Computed values

According to RPBE on rescaled r2SCAN geometries, a free-standing 0.77 nm diameter [111] nanowire of ScAl in Pm-3m (14 atoms per repeat, as Al7Sc7) (remark: not checked against measurements; partly reconstructed from the ideal cut) has a formation energy per atom relative to the parent bulk crystal at 0 K of 0.830 eV/atom and a (E − E_bulk)/A at 0 K (A the nominal surface area) of 1.30 J m⁻².